At the DFT-r2SCAN level, GaAl4AsSb4 (space group #44) (at 3 GPa) shows a directionally averaged hole effective mass (harmonic mean) of 0.202 m_0.

At the SCAN level, L10 PtNi (space group P4/mmm) (remark: doubtful) shows an average volume per atom of 12.8 Å^3/atom.